First-principles data

- glassy phosphosilicate network of composition Si32P4O74 with 0.125 P atoms per Si, reaction Si-O + CH3OH → Si-OCH3 + H-O of one molecule with one Si-O bond, at one 1.63 Å bond picked for a low transition state, with the attacked Si bonded to 4 O, and the leaving O to 1 P and 1 Si at an angle of 155° to the bond, with the molecule beside it, before it reacts: r2SCAN+rVV10 (remark: the glass is a bond-switching model) Si–O distance for the scissile bond (attacked to departing atom) 1.72 angstrom, Si···O separation of the attacked centre and the guest molecule's O 2.01 angstrom, distance of the transferred hydrogen atom from the molecule's oxygen atom 0.99 angstrom, separation between the departing oxygen and the hydrogen being transferred 2.33 angstrom
- TiSi2O6 glass, reaction Si-O + H2O → Si-OH + H-O of one molecule with one Si-O bond, at one typical 1.61 Å bond of the attacked SiO4 unit, leaving O shared by 2 Si with a bond angle of 134°, product-state values: r2SCAN+rVV10 (remark: a learned potential made the glass; other bonds change too; the attacked bond doesn't fully break) Si–O distance for the scissile bond (attacked to departing atom) 1.91 angstrom, Si···O separation of the attacked centre and the guest molecule's O 1.74 angstrom, distance of the transferred hydrogen atom from the molecule's oxygen atom 2.62 angstrom, separation between the departing oxygen and the hydrogen being transferred 0.98 angstrom
- La2Si2O7 glass, reaction Si-O + CH3OH → Si-OCH3 + H-O of one molecule with one Si-O bond, at one 1.63 Å bond picked for a low transition state and for a low product, with the attacked Si bonded to 4 O, and the leaving O to 1 Si and 2 La at angles of 100° and 130° to the bond, in the product: r2SCAN+rVV10 (remark: a learned potential made the glass; other bonds change too) Si–O distance for the scissile bond (attacked to departing atom) 3.16 angstrom, Si···O separation of the attacked centre and the guest molecule's O 1.68 angstrom, distance of the transferred hydrogen atom from the molecule's oxygen atom 3.29 angstrom, separation between the departing oxygen and the hydrogen being transferred 0.98 angstrom
- a-SiOCN containing 11 at.% H (Si40O40N18C10H14 cell), reaction Si-O + HBr → Si-Br + H-O of one molecule with one Si-O bond, at one 1.67 Å bond picked for a low product, with the attacked Si bonded to 3 O and 1 C, and the leaving O to 2 Si at an angle of 153° to the bond, with the molecule beside it, before it reacts: r2SCAN+rVV10 (remark: the glass is a bond-switching model) Si–O distance for the scissile bond (attacked to departing atom) 1.67 angstrom, Si···Br separation of the attacked centre and the guest molecule's Br 4.23 angstrom, distance of the transferred hydrogen atom from the molecule's bromine atom 1.44 angstrom, separation between the departing oxygen and the hydrogen being transferred 3.72 angstrom